Calculated properties

Ru [P63/mmc], defect pair of interstitial nitrogen and off-center fluorine substituting for ruthenium, supercell: 96 sites, separation: 2.42 Å, shared host neighbors: none, Ru neighbors: 3 for F, 5 for N by DFT-r2SCAN (remark: not checked against measurements; may include binding to the vacancy beside F; the interaction reaches far, so further shells and periodic images may matter) => binding energy (positive if they attract) 1.313 eV